Computed values

Within PBEsol ΔSCF on r2SCAN+rVV10 geometries, a C atom (bonded to 3 H and Al) of intact adsorbed AlMeCl2 on adsorbate-free Ru(0001) (areal coverage of 0.99 per square nanometer) (remark: its lab check passed, but had no case like this; at best metastable, as a reacted form is lower) is found to have a binding energy of the C 1s photoemission line (zero at the Fermi level, calibrated using one measured line) of 282.94 eV.

A C atom (in C4H12N2Si; bonded to 3 H and N; one of 4 alike) of the adsorbed product of the step N-SiH(NMe2)2* + H → N-Si(NMe2)2* + H2 (earlier: SiH(NMe2)3 binds at N-H and loses NMe2 as HNMe2) on NH2- and NH-covered beta-phase Si3N4(0001) (6.0 and 6.0 per nm², respectively) (areal coverage of 0.67 per square nanometer) was studied in PBEsol ΔSCF on r2SCAN+rVV10 geometries (remark: its lab check passed, but had no case like this; the product may have lower forms), where its E_B(C 1s) (adsorbate-free surface E_vac = 0, calibrated to one experimental line) equals 289.92 eV.

A C atom (in C4H10AlO; bonded to H, O and 2 C) of the adsorbed product of the step O-H* + AlMe2(OiPr) → O-AlMe(OiPr)* + CH4 on hydroxylated monoclinic HfO2(-111) slab carrying 2.3 terminal OH groups, 2.3 bridging OH groups and 2.3 H2O molecules per square nanometer of surface (areal coverage of 0.76 per square nanometer) was studied in HSE06 ΔSCF on r2SCAN+rVV10 geometries (remark: its lab check passed, but had no case like this; the product may have lower forms), where its E_B(C 1s) (adsorbate-free surface E_vac = 0, calibrated to one experimental line) equals 291.50 eV.

A C atom (in C12H14O3Y; bonded to H, 2 C and Y; one of 6 alike) of the adsorbed product of the step O-Y(MeCp)2* + O3 → O-Y(MeCp)(MeCpO3)* (earlier: Y(MeCp)3 binds at O-H and loses MeCp as MeCpH) on α-cristobalite SiO2 (101) with silanol number α_OH = 4.9 nm⁻² (single silanols) (areal coverage of 0.61 per square nanometer) was studied in PBEsol ΔSCF on r2SCAN+rVV10 geometries (remark: its lab check passed, but had no case like this; the product may have lower forms), where its E_B(C 1s) (adsorbate-free surface E_vac = 0, calibrated to one experimental line) equals 289.21 eV.